First-principles data

r2SCAN+rVV10 gives a Pca2_1 HfO₂ (101) slab in vacuum (12 cation layers) (polar along c, 1×2 lateral cell, O²⁻ excess on the positive face and equal deficit on the negative face, each 1 per 73 Å²) (remark: not checked against measurements) a polar displacement at the film center normalized to the bulk value (along the bulk polar direction) of 105 %, an abs. IP polar displacement, cations vs. anions, film center of 0.204 angstrom and a polar cation shift u⊥ w.r.t. anions (film center, toward the + face) of 0.222 angstrom.